DFT results

[DFT-r2SCAN] Ta₆₆N₃₄ glass (remark: a learned potential made the glass; some cells are partly ordered; this method failed its lab check): total thermal conductivity at 600 K = 6.84 W m⁻¹ K⁻¹
[DFT-r2SCAN] glassy Mo₄₀Al₂₃Y₂₀Zr₁₇ (remark: a learned potential made the glass; this method failed its lab check): total thermal conductivity at 600 K = 8.88 W m⁻¹ K⁻¹
[DFT-r2SCAN] amorphous Ti50Cu29B21 (remark: a learned potential made the glass; this method failed its lab check): total thermal conductivity at 600 K = 8.32 W m⁻¹ K⁻¹
[DFT-r2SCAN] glassy Zr₅₁Si₂₈Ti₁₆P₅ (remark: a learned potential made the glass; this method failed its lab check): total thermal conductivity at 600 K = 7.76 W m⁻¹ K⁻¹
[DFT-r2SCAN] glassy Ni₅₀W₃₈B₁₂ (remark: a learned potential made the glass; this method failed its lab check): total thermal conductivity at 600 K = 10.8 W m⁻¹ K⁻¹
[DFT-r2SCAN] glassy Zr₆₅Au₁₃Ni₁₂Si₁₀ (remark: a learned potential made the glass; this method failed its lab check): total thermal conductivity at 600 K = 8.82 W m⁻¹ K⁻¹
[DFT-r2SCAN] glassy W₆₄Nb₃₆ (remark: a learned potential made the glass; some cells are partly ordered; this method failed its lab check): total thermal conductivity at 100 K = 2.50 W m⁻¹ K⁻¹, total thermal conductivity at 150 K = 3.57 W m⁻¹ K⁻¹, total thermal conductivity at 200 K = 4.60 W m⁻¹ K⁻¹, total thermal conductivity at 250 K = 5.61 W m⁻¹ K⁻¹, total thermal conductivity at 400 K = 8.61 W m⁻¹ K⁻¹, total thermal conductivity at 500 K = 10.6 W m⁻¹ K⁻¹
[DFT-r2SCAN] glassy Zr₅₄Nb₄₆ (remark: a learned potential made the glass; some cells are partly ordered; this method failed its lab check): total thermal conductivity at 100 K = 2.49 W m⁻¹ K⁻¹, total thermal conductivity at 150 K = 3.53 W m⁻¹ K⁻¹, total thermal conductivity at 200 K = 4.53 W m⁻¹ K⁻¹, total thermal conductivity at 250 K = 5.51 W m⁻¹ K⁻¹, total thermal conductivity at 400 K = 8.47 W m⁻¹ K⁻¹, total thermal conductivity at 500 K = 10.5 W m⁻¹ K⁻¹
[DFT-r2SCAN] amorphous W74B26 (remark: a learned potential made the glass; this method failed its lab check): total thermal conductivity at 600 K = 10.0 W m⁻¹ K⁻¹
[DFT-r2SCAN] amorphous W51Ti49 (remark: a learned potential made the glass; some cells are partly ordered; this method failed its lab check): total thermal conductivity at 600 K = 10.4 W m⁻¹ K⁻¹
[DFT-r2SCAN] amorphous Ni57Ta43 (remark: a learned potential made the glass; this method failed its lab check): total thermal conductivity at 600 K = 9.62 W m⁻¹ K⁻¹
[DFT-r2SCAN] glassy Mo₇₂Ti₁₆Y₁₂ (remark: a learned potential made the glass; some cells are partly ordered; this method failed its lab check): total thermal conductivity at 100 K = 2.40 W m⁻¹ K⁻¹, total thermal conductivity at 150 K = 3.43 W m⁻¹ K⁻¹, total thermal conductivity at 200 K = 4.41 W m⁻¹ K⁻¹, total thermal conductivity at 250 K = 5.37 W m⁻¹ K⁻¹, total thermal conductivity at 400 K = 8.26 W m⁻¹ K⁻¹, total thermal conductivity at 500 K = 10.2 W m⁻¹ K⁻¹
[DFT-r2SCAN] glassy Al₃₀W₇₀ (remark: a learned potential made the glass; some cells are partly ordered; this method failed its lab check): total thermal conductivity at 100 K = 1.65 W m⁻¹ K⁻¹, total thermal conductivity at 150 K = 2.36 W m⁻¹ K⁻¹, total thermal conductivity at 200 K = 3.05 W m⁻¹ K⁻¹, total thermal conductivity at 250 K = 3.76 W m⁻¹ K⁻¹, total thermal conductivity at 400 K = 5.89 W m⁻¹ K⁻¹, total thermal conductivity at 500 K = 7.34 W m⁻¹ K⁻¹
[DFT-r2SCAN] glassy Cu₉₀Hf₁₀ (remark: a learned potential made the glass; some cells are partly ordered; this method failed its lab check): total thermal conductivity at 100 K = 3.47 W m⁻¹ K⁻¹, total thermal conductivity at 150 K = 4.96 W m⁻¹ K⁻¹, total thermal conductivity at 200 K = 6.37 W m⁻¹ K⁻¹, total thermal conductivity at 250 K = 7.74 W m⁻¹ K⁻¹, total thermal conductivity at 400 K = 11.7 W m⁻¹ K⁻¹, total thermal conductivity at 500 K = 14.4 W m⁻¹ K⁻¹